Calculated properties

Calculations on the Pt5Ga3/InP(110) interface with DFT-r2SCAN yield an interfacial energy of 0.44 J/m2.